Calculated properties

| formula | space group | case | theory | result |
|---|---|---|---|---|
| Co3AuAl4 | P3m1 | - | rVV10 | S-wave velocity of the polycrystalline material 2.279 km/s; Debye characteristic temperature from elastic data 315.9 K |
| YGaS3 | Pnma | - | HSE06 | computed minimum direct energy gap 2.286 eV |
| Fe7Nb6 | R-3m | using the Nb6V7 cell parameters | r2SCAN | D(E) averaged from about 0.4 eV below to about 0.4 eV above E_F 0.923 states/eV per atom; spin polarization near E_F 17.17 %; maximum local spin moment 2.866 μ_B |
| GeRu2Si | P-3m1 | - | PET-OMAD-S (machine-learned potential) | atomic volume 12.9 Å³/atom |